Computed values

Crystal & System & Functional & Result \\
\hline
intermediate of the gas-phase protolysis ScCp3 + N2H4 → Sc(NH2NH)Cp2 + CpH & singlet spin state, no reacting bonds other than H–N (old) and Sc–N (new) & ωB97X-D3(BJ) & Sc–C distance (bond broken in the reaction) 4.56 Å; MBO of the Sc–C bond that breaks in the reaction 0.02; H–N distance (bond broken in the reaction) 1.03 Å; MBO of the H–N bond that breaks in the reaction 0.87; Sc-N internuclear distance for the bond formed in going from reactants to products 2.19 Å; Sc-N MBO (bond formed on reaction) 1.02 \\
the transition state of the gas-phase protolysis Sc(Me-amd)Cp2 + HI → Sc(Me-amd)CpI + CpH & singlet path; Me-amd: N,N'-dimethylacetamidinate & ωB97X-D3(BJ) & breaking scandium–carbon bond distance 2.54 Å; Sc–C Mayer BO (bond being broken) 1.38; breaking hydrogen–iodine bond distance 1.82 Å; H–I Mayer BO (bond being broken) 0.58; length of the forming Sc–I bond 3.37 Å; Mayer's bond order for the nascent scandium-iodine bond 0.32 \\